Computed values

ordered W<sub>0.5</sub>Mo<sub>0.5</sub>S<sub>2</sub> [P-3m1]
functional: rev-vdW-DF2
volume per atom: 17.9 A^3/atom

CrTi6C4Al [P-6m2], +1% biaxial strain in the (0001) plane
functional: DFT-PBE
lattice parameter along the a axis: 3.089 Å
cell parameter along the c axis: 18.44 Å
density: 4.514 g/cm³
average nearest-neighbor distance: 2.236 Å
shortest Cr nearest-neighbour distance: 2.808 Å
d<sub>max</sub> from Cr to its first coordination shell: 3.089 Å

Cu2InAl3 [Fmm2]
functional: DFT-PBEsol
lattice parameter along the a axis: 4.962 Å
unit-cell edge length b: 8.764 Å
cell parameter along the c axis: 8.667 Å
density: 5.689 g/cm³
average nearest-neighbor distance: 2.566 Å
shortest In nearest-neighbour distance: 2.683 Å

Ga7AlP2As6 [R3], +2.4% biaxial strain in the (0001) plane
functional: DFT-PBEsol
volume per atom: 20.9 A^3/atom

Mg2CdZn3O6 [Cm]
functional: DFT-PBEsol
lattice parameter along the a axis: 17.11 Å
unit-cell edge length b: 3.273 Å
cell parameter along the c axis: 5.668 Å
density: 5.024 g/cm³
average nearest-neighbor distance: 1.979 Å
β (conventional cell): 109.3 °

CoGe<sub>2</sub>IrMn<sub>2</sub> [P-6m2], -2% biaxial strain in the (0001) plane
functional: DFT-PBEsol
net magnetic moment μ: 0.95 μ_B/atom

Li<sub>16</sub>N<sub>8</sub>OTa<sub>2</sub> [R-3]
functional: HSE06@PBE
computed E<sub>g</sub>: 4.49 eV

Zn2InPO2 [I4/mmm]
functional: DFT-PBEsol
density: 5.826 g/cm³
average nearest-neighbor distance: 2.192 Å
lattice parameter along the a axis: 3.834 Å
cell parameter along the c axis: 11.96 Å
mean bond length between the Zn site and its 4 nearest neighbours: 2.025 Å